DFT results

Calculations on interstitial H in gamma-Fe2SiO4 (space group Fd-3m) with r²SCAN+U yield a H–host binding energy for a single guest atom of -2.05 eV, a ΔV on adding one H atom of 6.2 Å^3 and a net cell magnetic moment change ΔM for one added H atom of 1 Bohr magnetons. With r²SCAN, we obtain for the (100) face of Tl₃TaS₄ (space group I4̄3m) a surface energy σ of 0.2 J m-2. Calculations on the (011̄1) face of Ba₂₃HgSb₈(BO₃)₈ (space group P3m1) with r²SCAN (remark: may be polar) yield a surface energy σ of 0.6 J m-2. With r²SCAN+rVV10, we obtain for the (001) face of Bi₂Ge₂S₇ (space group P1) a surface energy σ of 0.1 J m-2. Calculations on an indium substitutional on cadmium in MgCd₅Sn₆As₁₂ (space group C2) with a hydrogen-like model (on r²SCAN's band mass) (remark: a hydrogen-like estimate) yield a defect donor level below the conduction band edge of 0.00 eV and an energy separation between the deepest defect level and the nearest band edge of 0.00 eV. Calculations on Hf(CN2)2 (space group Pbcn) with r²SCAN+rVV10 yield a volume per atom of 15 Å³/atom. Calculations on the (112̄0) face of Li₇NiSn₃ (space group R3m) with r²SCAN (remark: on (11−20), next to Ni) yield a transition-state (TS) energy for H₂ splitting at the r2SCAN level of -0.43 eV and a r2SCAN dissociative adsorption energy of H₂ (adjacent fragments) of -0.77 eV. With r²SCAN, we obtain for TiZnAl₂ (space group P4/mmm) a volume per atom of 15 Å³/atom. With r²SCAN+D4, we obtain for the (112̄2) face of GaTeI (space group P3m1) a surface energy σ of 0.3 J m-2. Calculations on the (110) face of vanadium dioxide fluoride (VO₂F) (space group P2/c) with r²SCAN+rVV10 yield a surface energy σ of 0.2 J m-2. With r²SCAN+rVV10, we obtain for Rb₂GaTaSe₃S₂ (space group C2) a volume per atom of 29 Å³/atom. With HSEsol, we obtain for TlIn₁₆Se₇S₁₆ (space group Pmm2) a volume per atom of 30 Å³/atom.